First-principles data

chlorinated α-Al2O3(0001), with 5.1 terminal Cl and 5.1 bridging OH per nm², surface Al atom (bonded to 6 O; 3.6 Å below the surface's top heavy atom; one of 14 alike) by r2SCAN+rVV10 -> minimum Al–O bond length 1.78 Å, distance from Al to its farthest bonded O neighbor 1.98 Å